First-principles data

Within DD-RSH-CAM, F on O's site in cubic Y2O3 (Ia-3) is found to have a nearest-neighbour distance d_NN of F (neighbour: Y), charge +1 of 2.36 Å, an off-center displacement of F (charge state +1) of 0.05 Å, a nearest-neighbour distance d_NN of F (neighbour: Y), charge 0 of 2.34 Å, an off-center displacement of F (charge state 0) of 0.07 Å, a nearest-neighbour distance d_NN of F (neighbour: Y), charge -1 of 2.24 Å and an off-center displacement of F (charge state -1) of 0.31 Å.